DFT results

Task: estimate the DFT (LDA) result for α-molybdenum disilicide.
Answer: formation energy -0.58 eV/atom
Experimentally, it has a formation enthalpy of -134 kJ/mol (298 K).

Task: estimate the DFT-r2SCAN result for ordered KTa0.5Nb0.5O3 (Fm-3m).
Answer: formation energy -2.89 eV/atom

Task: estimate the PBE+D3(BJ) result for Cl substituting for S (site 3 of 4) in W2NbS4Se2 (Cm) (12.5% Cl).
Answer: density of states within about 0.4 eV of the Fermi level 0.186 states/eV per atom

Task: estimate the DFT-r2SCAN result for ordered Ga0.5Al0.5Sb0.25As0.75 (Pm) (remark: doubtful: it includes the strain energy of another functional's geometry).
Answer: energy of mixing from GaAlSb2 and GaAlAs2 in the R3m structure 21.87 meV/atom

Task: estimate the DFT-PBE result for the (100) titanium monosilicide surface (Cmmm) (film 5.4 angstroms in thickness).
Answer: density of states within about 0.2 eV of the Fermi level 0.893 states/eV per atom

Q: What does DFT-PBEsol give for the (11-20) ZnHgCdTe3 surface (P3m1) (film 6.7 angstroms in thickness)?
A: The mean distance to the nearest neighbour is 2.678 Å, the distance between the film's outermost nuclei is 5.029 Å and the shortest distance between two atoms is 2.573 Å.

Q: What does DFT-r2SCAN give for SnCoTh (P-62m)?
A: The lattice constant a is 7.335 Å, the lattice constant c is 4.055 Å, the density is 10.80 g/cm³, the mean distance to the nearest neighbour is 2.834 Å and the mean distance from Sn to its 12 nearest neighbours is 3.093 Å.

Q: What does DFT-PBE give for Sn2SiGe3 (P3m1) (remark: doubtful: it includes the strain energy of another functional's geometry)?
A: The formation energy is 0.09 eV/atom.

Task: estimate the PET-OMAD-S (machine-learned potential) result for ordered Mg0.5Zn0.25Hg0.25Se0.25Te0.75 (Pm).
Answer: volume 30.6 Å³/atom

Q: What does PET-OMat-S (machine-learned potential) give for the (110) Al2NiMn surface (P4/mmm) (film 5.9 angstroms in thickness)?
A: The surface energy is 1.71 J/m2.

Q: What does DFT-PBE give for a freestanding sheet of ordered Ba0.5Sr0.5HfSe6?
A: The formation energy is -0.88 eV/atom.

Q: What does MACE-MPA-0 (machine-learned potential) give for the (110) B2 AgSc surface (Pm-3m) (film 9.7 angstroms in thickness)?
A: The surface energy is 1.05 J/m2.

Q: What does DFT (LDA) give for PtSnS2Se2 (P2/m) (remark: doubtful: the gap is so narrow that the bands may be inverted)?
A: The electron effective mass is 0.27 m_e.

Task: estimate the BLYP result for ordered Zr0.2Ti0.8N (C2/m) (remark: doubtful: it includes the strain energy of another functional's geometry).
Answer: formation energy -1.84 eV/atom

Q: What does DFT-PBEsol give for indium at the zinc position in ZnMg2O3 (C2/c) (on 1 of 6 sublattice sites) (remark: doubtful: it includes the strain energy of another functional's geometry)?
A: The substitution energy is 2.15 eV.

Q: What does DFT-PBEsol give for a (0001) film of Si3N4 (about 7 Å thick, with Sb for the outermost N)?
A: The mean distance to the nearest neighbour is 1.796 Å, the height between the outermost atoms is 8.576 Å and the distance from a replaced site to the nearest atom of the rest of the film is 2.915 Å.